compound; symmetry; method; electron effective mass along the a axis [m_0]; electron mass parallel to the c-axis [m_0]; electron effective mass along the b axis [m_0]
orthorhombic SnAu2BaS4; No. 20; r2SCAN+rVV10; 0.32; 0.39; 0.53